Computed values

HSE06 on r2SCAN geometries predicts that Ge (Fd-3m) doped with 1.85 at.% substitutional Si (8.1×10²⁰ cm⁻³) (periodic arrangement of neutral dopant atoms, undoped bulk r2SCAN cell dimensions, without spin-orbit coupling, E_CBM evaluated at L) (remark: not checked against measurements) has a conduction band energy at the Γ point with respect to the CBM in the pristine host of -0.035 eV, a doping-induced shift of the Γ valley relative to the conduction band edge of 0.017 eV, an energy separation of the Δ valley at 0.81 ΓX from the conduction band edge in the undoped material of 0.318 eV and a doping-induced change in the Δ-valley energy (k = 0.81 ΓX) relative to the conduction band edge of -0.016 eV. HSE gives interstitial H near the a-Al₂O₃/a-In₃GaZn₂O₈ interface (depth of 3.6 Å in amorphous In₃GaZn₂O₈ from interface 2, 1 O neighbor(s) in charge state +1, 1 In and 1 Zn neighbor(s) in charge state -1, E_F = E_VBM of a-In₃GaZn₂O₈, referenced to molecular H₂) (remark: one site in one model; not checked against measurements) a formation energy of the defect with charge q = +1 of -3.05 eV and a formation energy of the defect with charge q = -1 of 2.85 eV.